ωB97X-D3(BJ) run on gaseous Ti(NCO)(OMe)3⁺, doublet, cation of: (isocyanato)trimethoxotitanium finished: lowest single-ligand methoxide spin population (Hirshfeld analysis) = 0.02, highest Hirshfeld spin density on a single methoxy group = 0.96
ωB97X-D3(BJ) run on gaseous VO(OMe)3⁺, doublet, cation of: trimethoxooxovanadium finished: lowest single-ligand methoxide spin population (Hirshfeld analysis) = 0.04, highest Hirshfeld spin density on a single methoxy group = 0.94
ωB97X-D3(BJ) run on gaseous NbO(OMe)3⁻, doublet, anion of: trimethoxooxoniobium finished: lowest single-ligand methoxide spin population (Hirshfeld analysis) = 0.06, highest Hirshfeld spin density on a single methoxy group = 0.07
ωB97X-D3(BJ) run on gaseous TiCp(OMe)3⁻, doublet, anion of: (cyclopentadienyl)trimethoxotitanium finished: lowest single-ligand methoxide spin population (Hirshfeld analysis) = 0.02, highest Hirshfeld spin density on a single methoxy group = 0.03